Calculated properties

HSE06+D3(BJ) predicts that an O vacancy with added 2 H near the interface of amorphous Al2O3 on monolayer WSe2 (1.7 Å into the amorphous Al2O3 from interface 1) (remark: one site in one model; a lower structure may be missing; includes a wider rearrangement of the stack; not checked against measurements) has a binding energy (positive if bound) relative to 2 separate atoms of interstitial H 4.8 Å into the amorphous Al2O3 (Fermi level at the VBM of monolayer WSe2) of 0.20 eV.